DFT results

Compound  Space group  System  Theory  Remark  Fermi contact hyperfine coupling of ¹⁰³Rh [MHz]  Anisotropic ¹⁰³Rh hyperfine constant b (A∥ = a + 2b) [MHz]
m-HfO₂  -  substitutional rhodium on the hafnium site, charge 0, spin 1/2, about C1 symmetry, nucleus: Rh with 6 O at 1.91 to 2.17 Å, part of the defect and with the most spin  DD-PBE0 on HSE06 geometries  transition-metal guests' couplings missed their lab check; the orbital term is left out, and may be large  39.2  21.1
α-Al₂O₃  -  substitutional rhodium on the aluminum site, charge -1, spin 1/2, about C1 symmetry, nucleus: Rh with 6 O at 2.03 to 2.21 Å, part of the defect and with the most spin  r²SCAN on HSE06 geometries  transition-metal guests' couplings missed their lab check; the orbital term is left out, and may be large  65.1  -25.7
ordered Hf₀.₅Zr₀.₅O₂  Pc, #7  substitutional rhodium on the hafnium site, polar orthorhombic phase, Hf and Zr in alternate (001) planes, charge +1, spin 1, about C1 symmetry, nucleus: Rh with 6 O at 1.80 to 2.07 Å, part of the defect and with the most spin  DD-PBE0 on HSE06 geometries  transition-metal guests' couplings missed their lab check; the orbital term is left out, and may be large  36.6  -10.4